DFT results

Formula; Space group; Theory; Result
triclinic AgAl6; P-1; r²SCAN; "mean Bader charge (Ag) -1.11 e; mean Bader charge (Al) 0.18 e"
monoclinic Na2CuMgF6; P21/c; r²SCAN; magnetisation 0.10 T
hexagonal KMn(CO3)F; P-6c2; r²SCAN+U; "mean Bader charge (K) 0.89 e; mean Bader charge (Mn) 1.59 e; mean Bader charge (C) 2.36 e; mean Bader charge (O) -1.33 e; mean Bader charge (F) -0.85 e"
rhombohedral Sc4PdInGa2; R-3m; r²SCAN; "nearest neighbours (Sc–Pd) 2.80 Å; nearest neighbours (Sc–Ga) 2.84 Å; nearest neighbours (Sc–In) 2.98 Å"
triclinic Sr2Ru3O10; P-1; HSE06; calculated least direct gap 1.23 eV
orthorhombic Ta2NbPt3; Pmma; r²SCAN; "interband ε2 (0.5 eV) 77; interband ε2 (0.75 eV) 56; interband ε2 (1 eV) 43; interband ε2 (1.25 eV) 42; interband ε2 (1.5 eV) 36; interband ε2 (2 eV) 30"
NpVF6; Fm-3m; r²SCAN+U; "energy above hull 137 meV/atom; density 4.38 g/cm³"
trigonal Li2Pb2NpO6; P-3; r²SCAN+rVV10; magnetisation 0.067 T
orthorhombic K2BeS2; Ibam; r²SCAN shifted to the HSE06 gap; "onset of direct absorption at 1 per μm 4.65 eV; calculated onset above band gap 0.34 eV; onset of direct absorption at 10 per μm 5.06 eV; direct absorption at 589 nm 0.00 per μm; efficiency of an ideal solar cell 0.5 μm thick by direct absorption 0.0 %"
hexagonal MnCo6P4; P-6m2; r²SCAN; "elastic constant (C11) 380 GPa; elastic constant (C12) 141 GPa; elastic constant (C13) 147 GPa; elastic constant (C33) 332 GPa; elastic constant (C44) 91.5 GPa"
triclinic C26H28O4; P-1; HSE06; calculated band gap 3.39 eV
orthorhombic YCrS3; Pnma; r²SCAN; formation energy -1.71 eV/atom
tetragonal Mn2Co5SiB2; P4/mbm; r²SCAN; "elastic constant (C11) 384 GPa; elastic constant (C12) 145 GPa; elastic constant (C13) 174 GPa; elastic constant (C33) 362 GPa; elastic constant (C44) 172 GPa; elastic constant (C66) 123 GPa"
tetragonal BaAc2MnS5; I4/mcm; r²SCAN+rVV10; "electron density of states mass 0.54 m_e; effective density of conduction states at 300 K 9.8e+18 per cm³; distance to the next conduction band of its spin 0.15 eV; hole mass 2.8 m_e; hole density of states mass 6.8 m_e; effective density of valence states at 300 K 4.5e+20 per cm³"
orthorhombic NaMg2IO6; Pnnm; r²SCAN shifted to the HSE06 gap; "refractive index at long wavelengths 1.74; electronic permittivity 3.02; refractive index at 589 nm 1.76; birefringence at long wavelengths 0.050; birefringence at 589 nm 0.053; Abbe number 48"
Ba2Pt3Zn; Pmm2; r²SCAN; states at the Fermi level 0.40 per eV per atom
monoclinic NaLa(SeO3)2; P21/c; r²SCAN; "mean Bader charge (Na) 0.90 e; mean Bader charge (La) 2.30 e; mean Bader charge (Se) 2.01 e; mean Bader charge (O) -1.20 e"
orthorhombic Pd8Al2Sb; Imm2; r²SCAN; "colour CIELAB (L*) 80; colour CIELAB (a*) -1; colour CIELAB (b*) 4; colour CIELAB (C*) 4"
rhombohedral ordered Ga0.5Al0.5P; R3m; r²SCAN; "mean Bader basin volume (Ga) 14.8 Å³; mean Bader basin volume (Al) 6.3 Å³; mean Bader basin volume (P) 30.3 Å³"
tetragonal Y5Pd2Au; I4/mcm; r²SCAN; formation energy -0.69 eV/atom
rhombohedral Na2CaHf3O8; R3m; HSE06; calculated band gap 5.75 eV
C6H4IN3; P21/c; r²SCAN+rVV10; "hole mass (at 7° from a) 2.2 m_e; hole mass (along b) 9.3 m_e; hole mass (at 7° from the normal to the ab plane) 11 m_e"
Ba2MgAl7; P-4m2; r²SCAN; volume 24.4 Å³/atom
monoclinic Co4Ni8Pt; C2/m; r²SCAN; "states at Fermi level with spin-orbit coupling 0.97 per eV per atom; cohesive energy with spin-orbit coupling 4.64 eV/atom"